Simulation summary

With r²SCAN ΔSCF on r²SCAN+rVV10 geometries, we obtain for a Ga atom (bonded to 3 C, and to N of the surface) of intact adsorbed GaMe3 on clean TiN(100) (surface coverage 0.86 nm⁻²) (remark: not checked against measurements) an initial-state part of the Ga 2p3/2 shift (relative to Ga bonded to 3 C in gaseous GaMe3, after adding the adsorbate-free surface's work function) of -0.67 eV.